Crystal  Symmetry  Case  Functional  Result
PbSi3C3Sn  P3m1, #156  -  r2SCAN  N(E) within ~0.2 eV of EF 0.187 states/eV per atom
VZrN2  P-3m1, #164  (0001)-plane biaxial strain: -3%  r2SCAN  N(E) within ~0.2 eV of EF 0.588 states/eV per atom; mean magnitude of the group velocity on the Fermi surface 3.664 10⁵ m/s